r²SCAN + Landauer transport gives the (112̄5)[11̄00] symmetric tilt grain boundary of hcp Re (remark: this method missed its lab check; may not be converged) a specific resistance of 1.00 fΩ m², a mean electron reflectivity of 58.1 % and a specific Landauer conductance (per unit area) of 0.5785 ×10¹⁵ S/m². r²SCAN+rVV10 gives a free-standing (110) film of 8 cation layers cut from monoclinic (P21/c) HfO2 (with 4 H2O taken up on each face per 38 Å² cell) (remark: this method missed its lab check) an E_surf (mean of both faces, relative to the crystal and free H2O at 0 K) of -0.66 J/m^2 and a [E(slab + n H₂O) − E(bare slab) − n E(H₂O)]/n of -1.511 eV. optB88-vdW//rev-vdW-DF2 gives the reaction Rh(Me-amd)* + H* → Rh* + HMe-amd* on Si-terminated MnP-type RhSi(011) (axes b < a < c) (HMe-amd: N,N'-dimethylacetamidine, Me-amd: N,N'-dimethylacetamidinate) (remark: the same calculation in rev-vdW-DF2 missed its lab check; the saddle is only one stage's, and another may be higher; DFT didn't follow the whole path) an energy barrier measured from the isolated adsorbed reactants of 0.94 eV. ωB97M(2)//PBE0-D3(BJ) predicts that the gas-phase reaction SnH2(PH3) → SnH2 + PH3 (remark: not checked against measurements) has a BDE at 298 K of 62.8 kJ mol⁻¹. DFT (PBEsol) gives (Sr, Ti)-codoped w-GaN with Sr on 8.33% and Ti on 8.33% of cation sites (zero external stress, random alloy modelled by one Ga₄₀Sr₄Ti₄N₄₈ SQS) (remark: not checked against measurements) a thickness-mode electromechanical coupling coefficient kt² of 1.9 %. r²SCAN+rVV10 predicts that the reaction H* + H* → H2(g) (recombinative desorption) at the two atoms of one dimer (Ge-H and Ge-H) on H-covered Si(001)-2×1, with its top layer of Ge (lateral cell area of 2.36 nm²) has a ZPE correction to the barrier of -0.12 eV and a zero-point vibrational contribution to the energy of reaction to the separated products of -0.14 eV. optB88-vdW//rev-vdW-DF2 predicts that the reaction cyclo[CH2CH2CH2CH2CHCH]* → cyclo[CH2CH2CH2CHCHCH]* + H* on W(110) (remark: not checked against measurements) has a ΔE_rxn (species adsorbed separately) of -0.42 eV. r²SCAN+rVV10 gives the band of the symmetric Si-Cl stretch of Cl bonded to Si (one mode per cell) at the reacting site after the step SiH2Cl2(g) → SiHCl2* + H* (at two bonded surface atoms (bare Ge and bare Ge)) on otherwise H-passivated (110) surface of Si (A_cell = 1.3 nm²) (remark: not checked against measurements; this method's intensities are noisy on Si and Ge, and weak ones by twofold or more; the product may have lower forms) an IR intensity per cell with the field normal to the surface of 39 km/mol. DFT (r2SCAN) predicts that the 13 non-hydroxyl O atoms (those within 4 Å of the defect) at interstitial H (charge -1; as a hydroxyl; nearest metals Ga at 2.4 Å, Ga at 2.4 Å, Ga at 2.8 Å, Ga at 3.0 Å and Ga at 3.3 Å) in amorphous-phase Ga₂O₃ (remark: not checked against measurements; a learned potential made the glass; metals trap two of the electrons, and in HSE06 such forms are almost never as stable as charge +1; includes a lasting rearrangement of the glass; without the cell's charged background, about 0.2 eV higher per unit of positive charge) has an average initial-state O 1s core-level binding energy shift relative to the same atoms in the defect-free structure of -0.10 eV. ωB97M(2)//PBE0-D3(BJ) predicts that the gas-phase reaction Hdmap → CH3CHCHN(CH3)CH3 + H2O (Hdmap: 1-dimethylamino-2-propanol) (remark: not checked against measurements) has a reaction enthalpy at 298 K of 43.3 kJ mol⁻¹. rev-vdW-DF2//PBE0-D3(BJ) gives the gas-phase reaction Al(C2H5)2(CH3O) → AlH(C2H5)2 + HCHO (remark: not checked against measurements) a reaction enthalpy at 298 K of 215.5 kJ mol⁻¹. CCSD(T)//ωB97X-D3(BJ) gives the abstraction MoO₂Br₂(g) + SiCl₃(g) → MoO₂Br(g) + SiBrCl₃(g) (remark: the same calculation in ωB97M-V missed its lab check on transition metals' reaction enthalpies) an enthalpy of reaction at 298 K of -35.1 kJ mol⁻¹. DFT (LDA) predicts that cerium-doped tetragonal HfO₂ (P42/nmc) at 12.5% cation substitution, dopants stacked in consecutive adjacent cation planes normal to the polar structure's b axis (Hf₂₈Ce₄O₆₄ cell at its equilibrium lattice parameters) (remark: the same calculation in r2SCAN+rVV10 missed its lab check) has a total energy difference with respect to the polar Pca2_1 polymorph of 35.0 meV per formula unit. ωB97X-D3(BJ) gives Pt(CH₃)₂ + NH₃ → PtH(CH₃)₂(NH₂) (gas phase, oxidative addition) (remark: a species has a lower, rearranged form) a N···H separation in the product after cleavage of this bond of 3.35 Å, a product Mayer bond order for the broken nitrogen–hydrogen bond of 0.06, a Pt–N internuclear separation for the product's new bond of 1.96 Å, a product Mayer bond order for the newly created Pt–N bond of 0.87, a Pt–H internuclear separation for the product's new bond of 1.54 Å and a product Mayer bond order for the newly created Pt–H bond of 0.84. LAK on r²SCAN geometries predicts that an O atom (bonded to 1 In, 1 Ga and 1 Zn; 3.30 Å from the defect) at an O vacancy (charge +2; the missing O was bonded to 1 In, 1 Ga and 2 Zn; nearest metals Zn at 1.9 Å, In at 2.4 Å, Zn at 2.8 Å, Ga at 2.8 Å and Ga at 3.6 Å) in amorphous mixed oxide of indium, gallium and zinc in the atomic proportions 2:1:1 (remark: such values missed their lab check; a learned potential made the glass; includes a lasting rearrangement of the glass) has a ¹⁷O C_Q of 5.27 MHz. RPBE-D3//r²SCAN+rVV10 predicts that 1,2,4-triazole adsorbed on hydroxylated anatase TiO2(001), with 4.7 terminal OH per nm² (coverage 0.78 per nm², intact) (remark: not checked against measurements; the real surface's reconstruction is left out) has an energy of adsorption, negative when adsorption is favorable of -0.88 eV. transition-state theory on r²SCAN+rVV10 gives the reaction O-H* + AlMe2(OiPr) → O-AlMe2* + iPrOH (AlMe2(OiPr) = isopropoxodimethylaluminium) on OH-covered Cu₂O(100) (5.6 bridging OH per nm²), a model for native Cu oxide (A = 1.43 nm², P = 10 Pa) (remark: this method missed its lab check on sticking probabilities; includes a rearrangement of the surface) a log10 of the site-normalized net reaction rate in s⁻¹ at 150 °C, with competing channels neglected of 4.4, a log10 of the site-normalized net reaction rate in s⁻¹ at 250 °C, with competing channels neglected of 4.3, a log10 of the site-normalized net reaction rate in s⁻¹ at 350 °C, with competing channels neglected of 4.3 and a log10 of the site-normalized net reaction rate in s⁻¹ at 450 °C, with competing channels neglected of 4.3. r²SCAN + transition-state theory with r²SCAN vibrations gives an aluminum self-interstitial (Alᵢ) in trigonal Al₃Pd₂ (P3̄m1) (remark: this method missed its lab check on diffusion in compounds) a log₁₀ of the defect's own diffusivity parallel to c (cm²/s, not multiplied by defect concentration) at 300 °C of -7.2. r²SCAN+rVV10 gives CH₂ on α-cristobalite SiO₂(101) with 4.9 single silanols per nm² (coverage 0.61 per nm², reacted: CH3 (with H from the surface, on O)) (remark: this method missed its lab check; other products may be lower) an energy of reactive adsorption from the gas phase, negative for exothermic adsorption of -3.76 eV. harmonic transition-state theory on optB88-vdW//rev-vdW-DF2 gives the reaction Mo(N(CH3)2)(NH2)* → Mo(NH2)* + N(CH3)2* on Mo/N-terminated β-Mo2N(001) (remark: the same calculation in rev-vdW-DF2 missed its lab check on barriers; the saddle has no imaginary mode on a rigid slab; an earlier saddle may be higher) a log10(kf/s⁻¹) at 200 °C of -0.2, a log10(kf/s⁻¹) at 300 °C of 2.1, a log10(kf/s⁻¹) at 400 °C of 3.7 and a log10 of the reverse rate constant in s⁻¹ at 300 °C, per site at unit coverages of 11.0. DFT (LDA) predicts that a van der Waals stack of 4 MoSe₂ monolayers arranged as AbA/BcB/CbC/BcB (stacking notation starts at the bottom, capitals mark anions) (remark: not checked against measurements) has an electrostatic potential offset of layer 2 relative to layer 1 (averaged over each layer's atoms, layers labelled from the bottom) of -52.2 mV, an electrostatic potential offset of layer 3 relative to layer 2 (averaged over each layer's atoms, layers labelled from the bottom) of -2.5 mV and an electrostatic potential offset of layer 4 relative to layer 3 (averaged over each layer's atoms, layers labelled from the bottom) of -13.7 mV. DD-r²SCAN gives the hydrogen–oxygen complex (Hᵢ–Oᵢ) in beta-silicon nitride (net magnetization 1 μB (q = 0), 0 μB (q = -1), metastable geometry for q = -1) (remark: one charge is never the lowest (negative U)) a ΔQ (0/-1) of 3.24 amu^½ Å and a maximum atomic displacement between charge states 0 and -1 of 0.44 Å. rev-vdW-DF2 gives the reaction COH* → OH* + C* on Si-terminated tetragonal MoSi2(112) (remark: not checked against measurements; the surface itself rearranges) a ΔE_rxn (species adsorbed separately) of -0.93 eV. r²SCAN+rVV10 predicts that adjacent S vacancies on opposite sides of the layer in free-standing monolayer 1T-HfS₂ (remark: depends on the cell's size; not checked against measurements) has an Eb for neutral pair from neutral constituents (positive means attraction) of -0.25 eV. transition-state theory on r²SCAN+rVV10 predicts that the reaction SiH2Cl2(g) → SiHCl2* + H* (dissociative adsorption) at the two atoms of one dimer (bare Si and bare Si) on clean Si(001)-(2×1) with a single substitutional C in the top layer, at the nearest equivalent site not directly bonded to the reaction site (lateral cell area of 2.36 nm²) (remark: this method missed its lab check on barriers) has a log10 of the rate coefficient in s⁻¹ for crossing the barrier out of the adsorbed state at 800 °C of 10.9 and a log10 of the rate coefficient in s⁻¹ for crossing the barrier out of the adsorbed state at 1000 °C of 11.0. DFT (r2SCAN) gives Cu impurity in the Σ5 (001) twist GB of fcc Ir (preferred segregation site, areal solute density 1/0.74 nm⁻²) a distance between the copper solute and its closest iridium neighbor of 2.75 Å, a Cu solute charge from Bader analysis of 0.40 e and a V_Voronoi of the Cu solute of 15.9 Å3. transition-state theory on rev-vdW-DF2//r²SCAN+rVV10 gives TiCl4 adsorbed on a full inhibitor layer of bis(dimethylamino)dimethylsilane (bound by SiMe2(NMe2)2 → SiC4H12N* + C2H6N*; 1.1 per nm²) on bare TiN(100) slab (slab cell with a surface area of 1.78 nm²) (remark: not checked against measurements; with estimated vibrations) an activation energy of non-dissociative desorption at 250 °C (Arrhenius) of 2.46 eV, a decadic logarithm of the molecular desorption rate constant in s⁻¹ at 150 °C of -11.1, a decadic logarithm of the molecular desorption rate constant in s⁻¹ at 250 °C of -5.5 and a decadic logarithm of the molecular desorption rate constant in s⁻¹ at 350 °C of -1.7. r²SCAN+rVV10 predicts that Ti(NMe2)4 adsorbed on bare MgO(100) (coverage 0.71 per nm², intact) (remark: not checked against measurements) has an energy of adsorption, negative when adsorption is favorable of -1.24 eV. ωB97M(2)//PBE0-D3(BJ) predicts that the gas-phase reaction CH3CH(CH3)NH2 → CH3CHCH2 + NH3 (remark: the same calculation in ωB97M-V missed its lab check on main-group barriers) has an enthalpy barrier at 298 K for one step of 288.9 kJ mol⁻¹. r²SCAN+rVV10 predicts that Ca-alloyed SrTiO₃ perovskite with 4 Ca on the Sr sublattice per 8 formula units ((111) layer, ε_biaxial = 0%, one quasi-random configuration, SG P1, pseudocubic setting with a ≤ b ≤ c) (remark: not checked against measurements; the perovskite cell's tilts and polarity may come from its cation order) has an average bond angle at anions shared by neighboring octahedra of 161.2 deg and a max(abs(α − 90°), abs(β − 90°), abs(γ − 90°)) of 0.4 deg. HSE06 ΔSCF on r²SCAN geometries gives an In atom (with a share of the trapped electrons; neighbours O at 2.17, 2.19, 2.23 and 2.28 Å; nearest metal Zn at 2.66 Å; 1.89 Å from the defect) at an O vacancy (charge 0; the missing O was bonded to 1 In, 1 Ga and 2 Zn; nearest metals Zn at 1.6 Å, In at 1.9 Å, Zn at 2.3 Å, Ga at 2.5 Å and Zn at 3.2 Å) in amorphous mixed oxide of indium, gallium and zinc in the atomic proportions 1:1:2 (remark: not checked against measurements; a learned potential made the glass; it may ionize in a larger cell; includes a lasting rearrangement of the glass) an In 3d XPS binding energy shift vs. the mean over In atoms in the defect-free film of -0.69 eV. HSE06 on r²SCAN geometries predicts that an H atom (neighbours Ga at 1.66 Å (which has 3 O), Zn at 1.86 Å (3 O); nearest O at 2.74 and 2.77 Å) at an O vacancy holding one H (charge +1; as H on metal; the missing O was bonded to 1 In, 1 Ga and 1 Zn; nearest metals Ga at 2.0 Å, Zn at 2.0 Å, In at 2.5 Å, Zn at 3.2 Å and In at 3.4 Å) in amorphous-phase InGaZnO₄ (remark: such values missed their lab check, which had only other elements; a learned potential made the glass) has a quadrupolar coupling C_Q(²H) of 0.051 MHz and a quadrupolar asymmetry parameter ηQ of 0.54.